First-principles data

PBEsol predicts that YScO4 (Cm) (+2% biaxial strain in the (010) plane) (remark: without LO-TO splitting) has a highest Γ-point phonon frequency of 901 cm-1.

PET-MAD-S 1.6+D3(BJ) (machine-learned potential) gives PbHg7SSe7 (P3m1) (remark: without LO-TO splitting) a highest Γ-point phonon frequency of 232 cm-1.

PET-OMat-S (machine-learned potential) predicts that Cd2ScZn (F-43m) (remark: without LO-TO splitting) has a highest Γ-point phonon frequency of 189 cm-1.

r2SCAN gives GaAl2P3 (I-4m2) (remark: without LO-TO splitting) a highest Γ-point phonon frequency of 460 cm-1.

r2SCAN predicts that ZnIn3AsS4 (P1) (remark: without LO-TO splitting) has a highest Γ-point phonon frequency of 321 cm-1.

HSE06 predicts that VCo3 (Pm-3m) (remark: without LO-TO splitting) has a highest Γ-point phonon frequency of 326 cm-1.

r2SCAN gives CaZn3SeTe3 (R3m) (remark: without LO-TO splitting) a highest Γ-point phonon frequency of 233 cm-1.

PBEsol gives Mg2C (Fm-3m) (remark: without LO-TO splitting) a highest Γ-point phonon frequency of 406 cm-1.

MACE-MPA-0 (machine-learned potential) predicts that chalcopyrite CuGaTe2 (I-42d) (+1.5% uniaxial strain along [001], other dimensions held) (remark: without LO-TO splitting) has a highest Γ-point phonon frequency of 188 cm-1.

r2SCAN gives RbNaBe2P2 (P4mm) (remark: without LO-TO splitting) a highest Γ-point phonon frequency of 584 cm-1.

r2SCAN predicts that Sc2CuSn (F-43m) (remark: without LO-TO splitting) has a highest Γ-point phonon frequency of 201 cm-1.

PBEsol predicts that ScBiO3 (Cc) (-1.5% biaxial strain in the (001) plane) (remark: without LO-TO splitting) has a highest Γ-point phonon frequency of 663 cm-1.

r2SCAN+rVV10 gives SnSTe (C2/m) (remark: without LO-TO splitting) a highest Γ-point phonon frequency of 286 cm-1.

MACE-MPA-0 (machine-learned potential) predicts that Na2AuPO4 (I-42m) (remark: without LO-TO splitting) has a highest Γ-point phonon frequency of 910 cm-1.

r2SCAN predicts that Mg3HgTe4 (P-43m) (at 8 GPa) (remark: without LO-TO splitting) has a highest Γ-point phonon frequency of 323 cm-1.

PBEsol predicts that SnGeSi6 (Cm) (remark: without LO-TO splitting) has a highest Γ-point phonon frequency of 472 cm-1.

PBEsol predicts that Y3Co2Ga (P4/mmm) (remark: without LO-TO splitting) has a highest Γ-point phonon frequency of 200 cm-1.

r2SCAN gives NiZrO3 (R-3) (+0.5% biaxial strain in the (10-10) plane) (remark: without LO-TO splitting) a highest Γ-point phonon frequency of 658 cm-1.

rVV10 predicts that WSn2SSe5 (P3m1) (remark: without LO-TO splitting) has a highest Γ-point phonon frequency of 306 cm-1.

r2SCAN+D3(BJ)-ATM predicts that 2H-YCuO2 (P63/mmc) (+1.6% uniaxial strain along [0001], other dimensions held) (remark: without LO-TO splitting) has a highest Γ-point phonon frequency of 711 cm-1.

r2SCAN predicts that HfNb2 (Cmmm) (on the lattice of TaNb2) (remark: without LO-TO splitting) has a highest Γ-point phonon frequency of 220 cm-1.

r2SCAN predicts that PbCd4Se5 (I-4) (remark: without LO-TO splitting) has a highest Γ-point phonon frequency of 182 cm-1.

PBEsol predicts that CdHgSe2 (Cm) (+0.75% biaxial strain in the (001) plane) (remark: without LO-TO splitting) has a highest Γ-point phonon frequency of 180 cm-1.

PET-OMat-S (machine-learned potential) gives InGa2P2As (I-4m2) (remark: without LO-TO splitting) a highest Γ-point phonon frequency of 335 cm-1.